Calculated properties

formula, space group, system, functional, result
hexagonal ZnZr3 intermetallic, P-6m2, -, LDA, density of states within about 0.2 eV of the Fermi energy 0.886 states/eV per atom; average Fermi velocity 3.425 10⁵ m/s
Rb4SnP2, R-3m, -, HSEsol, density of states within about 0.2 eV of the Fermi energy 0.836 states/eV per atom
cubic iridium germanide (IrGe2), Fm-3m, -, HSE06, density of states within about 0.2 eV of the Fermi energy 0.371 states/eV per atom
orthorhombic vanadium nickel silicide (VNiSi), Imma, same cell size and shape as NbNiSi, r2SCAN, density of states within about 0.2 eV of the Fermi energy 0.862 states/eV per atom; direction-averaged Drude plasma frequency 3.114 eV; directionally averaged resistivity–mean free path product 13.03 10⁻¹⁶ Ω m²
orthorhombic vanadium germanide (V5Ge), Cmmm, -, r2SCAN+D3(BJ)-ATM, density of states within about 0.2 eV of the Fermi energy 0.810 states/eV per atom
hexagonal HfSi2 (hafnium disilicide), P6_422, -, PBEsol, density of states within about 0.2 eV of the Fermi energy 0.353 states/eV per atom
FeCo4, R-3m, -, PBEsol+SOC, density of states within about 0.2 eV of the Fermi energy 1.089 states/eV per atom; largest on-site spin moment 2.441 μ_B; highest atom-resolved orbital moment mL in absolute value 0.076 μ_B
orthorhombic WPdPt intermetallic, Cmcm, "+3.6% biaxial strain in (100), no Poisson relaxation", revTPSS, density of states within about 0.2 eV of the Fermi energy 0.681 states/eV per atom